{"formula": "Mn3Al9Si", "sg": "P63/mmc", "case": "Pb substituting for Al (13-fold site), 1 in 18", "xc": "DFT-LDA", "remark": "doubtful: the moment doesn't fit the electron count, so bands are partly filled on this k-mesh", "total magnetic moment per cell [μ_B]": 6.249, "max. atomic spin moment ms [μ_B]": 1.171}
{"formula": "AuPO4", "sg": "C2/c", "case": "Sn substituting for Au, 1 in 6", "xc": "GGA-PBEsol", "total magnetic moment per cell [μ_B]": 1, "max. atomic spin moment ms [μ_B]": 0.448}